DFT results

crystal & space group & system & theory & average bond length change upon relaxation from the ideal cut [%] & greatest width of the nanowire between atomic centres [Å] \\
\hline
cubic tantalum mononitride & Fm$\bar{3}$m & free-standing [111] NW (diameter 0.42 nm), 10-atom Ta$_5$N$_5$ repeat unit & r2SCAN & -8.6 & 3.0 \\